crystal & space group & case & functional & remark & result \\
\hline
TbGeSe3 & R-3 & (0001) surface & r2SCAN+D4 & 4f levels left out & ionization energy 6.52 eV \\
YIrZn(0 1 1) slab & Cmcm, orthorhombic & - & DFT-r2SCAN & - & surface energy 1.33 J/m² \\
Sr₂₃Si₈TeO₄₀ & P2, monoclinic & - & DFT-r2SCAN & - & density 4.74 g/cm³; energy above competing phases 57 meV/atom; cohesive energy 5.83 eV/atom \\
Sr₃IrO₆ & R3̄c, rhombohedral & ion: Cu, by: interstitial, charge: 2, directions: 1 & a search for hops corrected in HSE06 (with a learned potential, which alone relaxed some or all structures) & here with no correction for the supercell's size & migration barrier for interstitial Cu²⁺ along the easiest path, by HSE06 3.60 eV \\
NdNb₃O₉(1 0 0) slab & Pna2₁, orthorhombic & - & DFT-r2SCAN & - & surface energy 1.16 J/m² \\
BaHf₂N₃ & P3̄m1, trigonal & - & DFT-r2SCAN & - & bulk modulus 170 GPa \\
O3-potassium chromite & - & - & r2SCAN+U & - & shear modulus 81 GPa; Young's modulus 201 GPa \\
Sc2ZrC2Bi2 & R-3m & - & r2SCAN+D4 & - & formation energy -0.31 eV per atom \\
La₂Ru & I4/mmm, tetragonal & - & r2SCAN+rVV10 & - & density 7.19 g/cm³; energy above competing phases 146 meV/atom; cohesive energy 5.20 eV/atom; states at Fermi level 0.71 per eV per atom \\
Mg₂In₂Se₅ & R3m, rhombohedral & - & r2SCAN+U+rVV10 & - & bulk modulus 44 GPa \\
ReAs2 & P63/mmc & - & DFT-r2SCAN & - & formation energy 0.06 eV per atom \\
tungstic oxide(0 1 0) slab & P2₁/c, monoclinic & - & r2SCAN+U+rVV10 & - & surface energy 1.17 J/m² \\